DFT results

Compound, Symmetry, Case, Method, Remark, Result
wurtzite ZnO, -, "sulfur–copper complex (S(O)–Cu(Zn)), charge 0, spin 1/2, about Cs symmetry, nucleus: Cu with 3 O at 1.91 to 2.12 Å and 1 S at 2.22 Å, part of the defect and with the most spin", r2SCAN on HSE06 geometries, "transition-metal guests' couplings missed their lab check; much of the isotropic part may be the PAW potential's error; the orbital term is left out, and may be large", A_iso(⁶³Cu) -161 MHz
alpha-quartz SiO2, -, "copper–hafnium complex (Cu(i)–Hf(Si)), charge +2, spin 1/2, about C1 symmetry, nucleus: Cu with 4 O at 1.89 to 2.24 Å, part of the defect and with the most spin", r2SCAN on HSE06 geometries, "transition-metal guests' couplings missed their lab check; much of the isotropic part may be the PAW potential's error; the orbital term is left out, and may be large", A_iso(⁶³Cu) 36.0 MHz
alpha-Al2O3, -, "copper–lanthanum complex (Cu(i)–La(Al)), charge 0, spin 1/2, about C1 symmetry, nucleus: Cu with 3 O at 1.95 to 2.00 Å and 1 Al at 2.17 Å, part of the defect and with the most spin", PBEsol on HSE06 geometries, transition-metal guests' couplings missed their lab check; this charge is never the stable one, A_iso(⁶³Cu) 2862 MHz; dipolar ⁶³Cu hyperfine coupling A_dip (A∥ = A_iso + 2A_dip) 43.4 MHz
monoclinic HfO2, P21/c, "Sr on Hf's site next to interstitial Cu, charge 0, spin 1/2, about C1 symmetry, nucleus: Cu with 4 O at 1.90 to 1.93 Å and 2 Hf at 2.55 Å, part of the defect and with the most spin", PBEsol on HSE06 geometries, "transition-metal guests' couplings missed their lab check; much of the isotropic part may be the PAW potential's error; the orbital term is left out, and may be large", A_iso(⁶³Cu) -239 MHz